With optB88-vdW//rev-vdW-DF2, we obtain for the reaction Rh(C2H4)2Cp(g) + 49/2 O3(g) → Rh(s) + 9 CO2(g) + 49/2 O2(g) + 13/2 H2O(g) (remark: this method missed its lab check, putting depositions too far uphill) a ΔE_elec of reaction of -85.36 eV, a Δ_rG at 200 °C, p_i = 1 bar for every gas of -94.82 eV, a Δ_rG at 300 °C, p_i = 1 bar for every gas of -96.89 eV and a Δ_rG at 400 °C, p_i = 1 bar for every gas of -98.91 eV.
Calculations on the reaction Mo(PhEt)2(g) + 1/4 (CH3)3CNH2(g) → Mo(s) + 11/2 CH3CCH(g) + 1/4 CH3CN(g) (PhEt: ethylbenzene) with rev-vdW-DF2 (remark: this method missed its lab check, putting depositions too far uphill) yield a ΔE_elec of reaction of 10.44 eV, a Δ_rG at 200 °C, p_i = 1 bar for every gas of 5.72 eV, a Δ_rG at 300 °C, p_i = 1 bar for every gas of 4.84 eV and a Δ_rG at 400 °C, p_i = 1 bar for every gas of 3.97 eV.
With RPBE//rev-vdW-DF2, we obtain for the reaction Ru(dmbd)(CO)3(g) + 17/2 O2(g) → Ru(s) + 6 CO2(g) + 3 CO(g) + 5 H2O(g) (dmbd: 2,3-dimethylbutadiene) (remark: this method missed its lab check, putting depositions too far uphill) a ΔE_elec of reaction of -32.06 eV, a Δ_rG at 200 °C, p_i = 1 bar for every gas of -34.90 eV, a Δ_rG at 300 °C, p_i = 1 bar for every gas of -35.50 eV and a Δ_rG at 400 °C, p_i = 1 bar for every gas of -36.09 eV.
Calculations on the reaction 3 Al(CH3CH(CH2)CH3)3(g) + 4 Ti(CH3)Cl3(g) → Al3Ti(s) + 3 TiCl4(g) + 5/2 CH3CH(CH3)CH3(g) + 13/2 CH3C(CH2)CH3(g) + 4 CH4(g) with rev-vdW-DF2 (remark: this method missed its lab check, putting depositions too far uphill) yield a ΔE_elec of reaction of -1.55 eV, a Δ_rG at 200 °C, p_i = 1 bar for every gas of -7.56 eV, a Δ_rG at 300 °C, p_i = 1 bar for every gas of -8.74 eV and a Δ_rG at 400 °C, p_i = 1 bar for every gas of -9.90 eV.
Calculations on the reaction Ta((CH3)3CN)(N(CH3)2)3(g) + 3/2 [Al(N(CH3)2)3]2(g) → Al3Ta(s) + CH3C(CH2)CH3(g) + 13/2 HN(CH3)2(g) + 9/2 CH3NCH2(g) + 2 HCN(g) + 3/2 H2(g) with rev-vdW-DF2 (remark: this method missed its lab check, putting depositions too far uphill) yield a ΔE_elec of reaction of 14.89 eV, a Δ_rG at 200 °C, p_i = 1 bar for every gas of 3.81 eV, a Δ_rG at 300 °C, p_i = 1 bar for every gas of 1.73 eV and a Δ_rG at 400 °C, p_i = 1 bar for every gas of -0.34 eV.
Calculations on the reaction PtF6(g) + 3 SiH3CH3(g) → PtSi(s) + 2 SiF3CH3(g) + 9/2 H2(g) + CH3(g) with optB88-vdW//rev-vdW-DF2 (remark: this method missed its lab check, putting depositions too far uphill) yield a ΔE_elec of reaction of -15.98 eV, a Δ_rG at 200 °C, p_i = 1 bar for every gas of -18.01 eV, a Δ_rG at 300 °C, p_i = 1 bar for every gas of -18.39 eV and a Δ_rG at 400 °C, p_i = 1 bar for every gas of -18.77 eV.
With optB88-vdW//rev-vdW-DF2, we obtain for the reaction IrCp(CO)2(g) + 23/2 N2O(g) → Ir(s) + 5 CO2(g) + 2 CO(g) + H2(g) + 23/2 N2(g) + 3/2 H2O(g) (remark: this method missed its lab check, putting depositions too far uphill) a ΔE_elec of reaction of -27.09 eV, a Δ_rG at 200 °C, p_i = 1 bar for every gas of -33.73 eV, a Δ_rG at 300 °C, p_i = 1 bar for every gas of -34.95 eV and a Δ_rG at 400 °C, p_i = 1 bar for every gas of -36.19 eV.
With rev-vdW-DF2, we obtain for the reaction Ru(CO)5(g) + 6 Al(CH3)3(g) → RuAl6(s) + 5 CO(g) + 18 CH3(g) (remark: this method missed its lab check, putting depositions too far uphill) a ΔE_elec of reaction of 33.42 eV, a Δ_rG at 200 °C, p_i = 1 bar for every gas of 21.58 eV, a Δ_rG at 300 °C, p_i = 1 bar for every gas of 19.48 eV and a Δ_rG at 400 °C, p_i = 1 bar for every gas of 17.41 eV.
With RPBE//rev-vdW-DF2, we obtain for the reaction 54 TiAl(s) + Ti(N(CH3)2)4(g) → 27 TiAl2(s) + 4 Ti2N(s) + 12 TiH2(s) + 8 TiC(s) (remark: this method missed its lab check, putting depositions too far uphill) a ΔE_elec of reaction of -26.66 eV, a Δ_rG at 200 °C, p_i = 1 bar for every gas of -24.95 eV, a Δ_rG at 300 °C, p_i = 1 bar for every gas of -24.19 eV and a Δ_rG at 400 °C, p_i = 1 bar for every gas of -23.47 eV.
Calculations on the reaction Nb(CH3O)5(g) + 2 SiH2Cl2(g) → NbSi2(s) + 5 HCHO(g) + 5/2 H2(g) + 4 HCl(g) with RPBE//rev-vdW-DF2 (remark: this method missed its lab check, putting depositions too far uphill) yield a ΔE_elec of reaction of 9.33 eV, a Δ_rG at 200 °C, p_i = 1 bar for every gas of 2.99 eV, a Δ_rG at 300 °C, p_i = 1 bar for every gas of 1.89 eV and a Δ_rG at 400 °C, p_i = 1 bar for every gas of 0.80 eV.
Calculations on the reaction Ru(acac)2(CO)2(g) + 3/2 [Al(N(CH3)2)3]2(g) → RuAl(s) + 2 Al(N(CH3)2)2(acac)(g) + 5 CH3NCH2(g) + 2 CO(g) + 5/2 H2(g) (acac: acetylacetonate) with rev-vdW-DF2 (remark: this method missed its lab check, putting depositions too far uphill) yield a ΔE_elec of reaction of 6.90 eV, a Δ_rG at 200 °C, p_i = 1 bar for every gas of -1.09 eV, a Δ_rG at 300 °C, p_i = 1 bar for every gas of -2.52 eV and a Δ_rG at 400 °C, p_i = 1 bar for every gas of -3.95 eV.
With r2SCAN+rVV10//rev-vdW-DF2, we obtain for the reaction 2 NiCp2(g) + SiH3CH3(g) → Ni2Si(s) + 4 CpH(g) + 1/2 C2H4(g) (remark: this method missed its lab check, putting depositions too far uphill) a ΔE_elec of reaction of -1.82 eV, a Δ_rG at 200 °C, p_i = 1 bar for every gas of -2.69 eV, a Δ_rG at 300 °C, p_i = 1 bar for every gas of -2.90 eV and a Δ_rG at 400 °C, p_i = 1 bar for every gas of -3.10 eV.
With rev-vdW-DF2, we obtain for the reaction 3 Rh(CH2CHCH2)(CO)2(g) + 2 Si2H6(g) → Rh3Si4(s) + 3 CH3CHCH2(g) + 6 CO(g) + 9/2 H2(g) (remark: this method missed its lab check, putting depositions too far uphill) a ΔE_elec of reaction of -3.88 eV, a Δ_rG at 200 °C, p_i = 1 bar for every gas of -9.04 eV, a Δ_rG at 300 °C, p_i = 1 bar for every gas of -10.06 eV and a Δ_rG at 400 °C, p_i = 1 bar for every gas of -11.07 eV.
Calculations on the reaction 6 Al(CH3)3(g) + 1/2 [ScBr3]2(g) → Al3Sc(s) + 3 AlBr(g) + 18 CH3(g) with optB88-vdW//rev-vdW-DF2 (remark: this method missed its lab check, putting depositions too far uphill) yield a ΔE_elec of reaction of 36.69 eV, a Δ_rG at 200 °C, p_i = 1 bar for every gas of 25.86 eV, a Δ_rG at 300 °C, p_i = 1 bar for every gas of 23.94 eV and a Δ_rG at 400 °C, p_i = 1 bar for every gas of 22.05 eV.
With optB88-vdW//rev-vdW-DF2, we obtain for the reaction 2 Rh(acac)3(g) + 9 Al(CH3)3(g) → Rh2Al9(s) + 6 CH3CHCH2(g) + 6 C2H4(g) + 15/2 C2H2(g) + 12 CO(g) + 24 H2(g) (acac: acetylacetonate) (remark: this method missed its lab check, putting depositions too far uphill) a ΔE_elec of reaction of 41.08 eV, a Δ_rG at 200 °C, p_i = 1 bar for every gas of 7.76 eV, a Δ_rG at 300 °C, p_i = 1 bar for every gas of 2.01 eV and a Δ_rG at 400 °C, p_i = 1 bar for every gas of -3.74 eV.
Calculations on the reaction Ir(EtCp)(cod)(g) + AlH3(N(CH3)3)(g) → IrAl(s) + cyclo[C(CHCH3)CHCHCHCH](g) + 5 C2H4(g) + HCN(g) + 2 H2(g) (cod: 1,5-cyclooctadiene) with rev-vdW-DF2 (remark: this method missed its lab check, putting depositions too far uphill) yield a ΔE_elec of reaction of 3.41 eV, a Δ_rG at 200 °C, p_i = 1 bar for every gas of -2.71 eV, a Δ_rG at 300 °C, p_i = 1 bar for every gas of -3.85 eV and a Δ_rG at 400 °C, p_i = 1 bar for every gas of -4.98 eV.